DFT results

scalar-relativistic CCSD(T) run on free pair of neutral strontium and hafnium atoms, ΔE = E_pair − ΣE_atom, lowest electronic state identified (remark: not checked against measurements) finished: energy relative to the separated atoms at R = 0.45 Å = 4484.5 eV, energy relative to the separated atoms at R = 0.5 Å = 3206.4 eV, energy relative to the separated atoms at R = 0.6 Å = 1673.2 eV, energy relative to the separated atoms at R = 0.7 Å = 943.9 eV, energy relative to the separated atoms at R = 0.8 Å = 567.7 eV, energy relative to the separated atoms at R = 0.9 Å = 353.3 eV
rev-vdW-DF2 on r2SCAN+rVV10 geometries run on Zn2SiO4 in non-crystalline form, reaction Zn-O + H2O → Zn-OH + H-O of one molecule with one Zn-O bond, for the bond with the lowest-energy transition state found (remark: barely checked against measurements; a learned potential made the glass; probably about 0.2 eV too low, to judge by coupled cluster on molecules; the search is unsure in glasses with a metal; the molecule may have easier ways to react; the attacked bond doesn't fully break; includes the molecule's move from another atom, where it may react more easily) finished: reaction barrier measured from the molecule's most stable state beside the bond = 0.34 eV
ωB97M-V//r2SCAN+rVV10 run on amorphous SiO2 with 4.1 OH per nm², reaction O-H* + Mo(NtBu)2(NMe2)2 → O-Mo(NtBu)2(NMe2)* + HNMe2 (Mo(NtBu)2(NMe2)2 = bis(tert-butylimido)bis(dimethylamido)molybdenum) at a full inhibitor layer of acetic acid (bound by AcOH + OH* → C2H3O2* + H2O; 3.4 per nm²), less one molecule per cell,, 1.45 nm² cell (remark: not checked against measurements; one patch of a glass that a learned potential made; the separated products may be too high; the slab has a lower form) finished: ΔE_rxn (separated reactants → separated products) = -0.98 eV
transition-state theory on r2SCAN+rVV10 run on sp²-bonded a-BN, reaction B-N + NH3 → B-NH2 + H-N of one molecule with one B-N bond, single typical site: bond length 1.46 Å, B under attack with 3 N neighbors, departing N with 3 B neighbors and angles to the bond of 106° and 128° (remark: not checked against measurements; the glass is a bond-switching model; other bonds change too; the highest of 2 saddles; no tunnelling or back reaction) finished: lg r at 400 °C (reaction frequency r per bond in s⁻¹, gas uptake equilibrated at 1 bar) = -11.2, lg r at 900 °C (reaction frequency r per bond in s⁻¹, gas uptake equilibrated at 1 bar) = -4.6
RPBE run on hcp Co, vacancy-mediated Si diffusion on the Co sublattice, path: the lowest for long-range travel within one plane (remark: a rival form or path lies close; this method missed its lab check) finished: volume of migration, defined as +∂Em/∂p = 1.5 Å^3, rate of change of the diffusion barrier with equibiaxial tensile strain in the (001) plane = -40 meV/%, lowest (signed) strain coefficient of the migration energy among orientations, under uniaxial tension along [100] = -33 meV/%, maximum strain derivative of the migration barrier over orientations, uniaxial stress along [100] (tensile strain positive) = 32 meV/%
r2SCAN with semicore states run on amorphous In-Ga-Zn oxide (In:Ga:Zn = 10:1:1), 60 In atoms, defect-free, quenched sample 3 (remark: such values missed their lab check, which had only other elements; a learned potential made the glass) finished: mean absolute ¹¹⁵In NQCC (C_Q) over all In nuclei = 214 MHz, site-averaged magnitude of the ¹¹⁵In NMR quadrupolar coupling C_Q (4 sites with 4 O in the first coordination shell) = 238 MHz, site-averaged magnitude of the ¹¹⁵In NMR quadrupolar coupling C_Q (22 sites with 5 O in the first coordination shell) = 232 MHz, site-averaged magnitude of the ¹¹⁵In NMR quadrupolar coupling C_Q (31 sites with 6 O in the first coordination shell) = 198 MHz, site-averaged magnitude of the ¹¹⁵In NMR quadrupolar coupling C_Q (3 sites with 7 O in the first coordination shell) = 205 MHz
ωB97M-V//ωB97X-D3(BJ) run on WCl5(SH)⁺ → Cl⁺ + WCl4(SH) in the gas phase (remark: not checked against measurements) finished: D(0 K) = 5.43 eV
r2SCAN+rVV10 run on copper (110) surface, bare before adsorption, with 16.7 × 10¹⁴ N atoms/cm² adsorbed, cell area 0.72 nm² (remark: a rebuilt layer, which a real surface needn't reach; the slab may be too thin) finished: nbb,broken per simulation cell = 46
ωB97M-V//ωB97X-D3(BJ) run on gaseous Zn(EtCp), name: (ethylcyclopentadienyl)zinc (remark: not checked against measurements) finished: vertical IP = 7.64 eV, adiabatic IP = 7.29 eV, vertical electron affinity (VEA) = 1.20 eV, adiabatic EA with the anion optimized to a complex of weakly interacting fragments = 1.82 eV, E(neutral) − E(anion) at the optimised anion geometry (weakly bound fragments) = 2.78 eV
r2SCAN with semicore states run on amorphous mixed oxide of indium, gallium and zinc in the atomic proportions 3:2:1, In atom (bonded to 5 O at 2.06 to 2.34 Å), sample 2, generated by quenching, no defect introduced (remark: such values missed their lab check, which had only other elements; a learned potential made the glass) finished: C_Q (e²qQ/h) of ¹¹⁵In = -228 MHz
DD-PBE0 on HSE06 geometries run on InGaZnO4 in P2/m, no. 10, complex of a Zn vacancy defect and a Hf-on-In substitution, Ga and Zn ordered in rows, charge 0, spin 1/2, on the In site with 6 O at a mean 2.19 Å, about C1 symmetry, nucleus: Ga with 4 O at 1.84 to 1.88 Å, 2.42 Å from the atom with the most spin (remark: this charge is never the stable one; the sign means little, as η is near 1) finished: CQ(⁶⁹Ga) = 14.5 MHz
rev-vdW-DF2//r2SCAN+rVV10 run on amorphous Si3N4 with 4.3 NH2 and 4.3 NH per 100 Å² of surface, reaction N-H* + Hf(NMe2)4 → N-Hf(NMe2)3* + HNMe2 (Hf(NMe2)4 = tetrakis(dimethylamido)hafnium) at a full inhibitor layer of butyltrihydroxysilane (bound by Si(nBu)(OH)3 + NH2* → SiC4H11O3* + NH3; 3.4 per nm²), less one molecule per cell,, supercell area of 1.16 nm² (remark: not checked against measurements; an unconfirmed saddle; its edge-sharing tetrahedra may be unusually reactive; one patch of a glass that a learned potential made; the reference layer relaxed to a lower form; the slab has a lower form) finished: transition-state level, with the zero of energy at the separated reactants = 0.49 eV, energy barrier with respect to the adsorbed state = 1.69 eV, shift of the transition-state energy by the inhibitor, inhibited less uninhibited surface, each at its best site = 1.12 eV